2H-MoS2:As (P63/mmc, [As] = 5.8×10²⁰ cm⁻³, 1.56% of S sites), layered bulk, periodic dopants (q = 0), undoped r2SCAN+rVV10 cell, w/o SOC | r²SCAN on r²SCAN+rVV10 geometries (remark: not checked against measurements) | E_K − E_c in the undoped host: 0.064 eV | doped-minus-undoped energy of the conduction valley at K relative to the conduction band edge: 0.010 eV
2H-MoS2:Re (P63/mmc, [Re] = 5.8×10²⁰ cm⁻³, 3.12% of Mo sites), layered bulk, periodic dopants (q = 0), undoped r2SCAN+rVV10 cell, w/o SOC | LAK on r²SCAN+rVV10 geometries (remark: not checked against measurements) | E_K − E_c in the undoped host: 0.038 eV | doped-minus-undoped energy of the conduction valley at K relative to the conduction band edge: -0.018 eV
2H-MoS2 (P63/mmc) with 6.25% of the S atoms replaced by Se (2.3×10²¹ cm⁻³), layered bulk, periodic dopants (q = 0), undoped r2SCAN+rVV10 cell, w/o SOC | HSE06 on r²SCAN+rVV10 geometries (remark: not checked against measurements) | E_K − E_c in the undoped host: 0.002 eV | doped-minus-undoped energy of the conduction valley at K relative to the conduction band edge: 0.068 eV
2H-MoS2:Re (P63/mmc, [Re] = 7.7×10²⁰ cm⁻³, 4.17% of Mo sites), layered bulk, periodic dopants (q = 0), undoped r2SCAN+rVV10 cell, w/o SOC | LAK on r²SCAN+rVV10 geometries (remark: not checked against measurements) | E_K − E_c in the undoped host: 0.039 eV | doped-minus-undoped energy of the conduction valley at K relative to the conduction band edge: -0.014 eV